Calculated properties

Compound  Symmetry  Case  Functional  Remark  Result  experiment
tin selenide  R-3m  -  optPBE-vdW  doubtful: the gap is so narrow that the bands may be crossed or inverted  computed minimum vertical band gap 0.038 eV  SnSe (Pnma): smallest direct gap 1.3 eV
CdSe2Sn  P3m1  on the lattice of PbCdSe2  GW (G0W0 from HSE06)  -  computed minimum vertical band gap 1.549 eV  -
Al7PAs2Sb4  R3m  at 6 GPa  HSE06  -  computed minimum vertical band gap 1.241 eV; hole conductivity effective mass (directional harmonic mean) 0.304 m_0  -
Ga4AlAs2Sb3  Imm2  -2% biaxial strain in the (100) plane  HSE06  -  computed minimum vertical band gap 0.919 eV; E(ε) − E(0) 9.409 meV per atom; average in-plane stress (tensile positive) -2.799 GPa  -